Computed values

Calculations on the initial uptake of MoCl5 after the inhibitor butanal (100 Pa; a layer with a one-molecule gap in each cell wherever it stays) on bare Mo(110) vs. amorphous Si₃N₄, NH₂ and NH densities 4.3 and 4.3 nm⁻² (precursor supplied at 10 Pa) with transition-state theory on rev-vdW-DF2//r2SCAN+rVV10 (no better than guessing on published processes) (remark: this method missed its lab check on sticking probabilities; first steps on ideal surfaces, not a film's selectivity; one patch of a glass that a learned potential made; the limits are for a further step that takes 1 s or no time; the slab has a lower form; this approach missed its lab check on selectivity; uptake on Mo(110) is rough; uptake on Si3N4 may be too high) yield a lower bound on log10 of the ratio of uptake rates, Mo(110) to Si₃N₄, at 250 °C of -5.7, a lower bound on log10 of the ratio of uptake rates, Mo(110) to Si₃N₄, at 400 °C of -4.9, a lower bound on log10 of the ratio of uptake rates, Mo(110) to Si₃N₄, at 550 °C of -6.1, an upper limit of log10 of the uptake rate on Mo(110) over that on Si₃N₄ at 250 °C of 0.0, an upper limit of log10 of the uptake rate on Mo(110) over that on Si₃N₄ at 400 °C of 0.5 and an upper limit of log10 of the uptake rate on Mo(110) over that on Si₃N₄ at 550 °C of 1.2.